orthorhombic As1 Au1 Na2 (Cmcm, no. 63) was studied in r²SCAN+rVV10, where its formation energy equals -0.56 eV per atom.

cubic Ru1 Tc1 Ti2 (Fm-3m, no. 225) was studied in r2SCAN, where its bulk modulus equals 222 GPa.

Within HSE06, VReCl6 (P312) is found to have a magnetic moment of 0.00 μB per atom.

cubic Co16 Si7 Ti6 (Fm-3m, no. 225) was studied in r2SCAN, where its density equals 6.97 g/cm³, its energy above competing phases equals 69 meV/atom, its cohesive energy equals 5.24 eV/atom and its states at Fermi level equals 0.51 per eV per atom.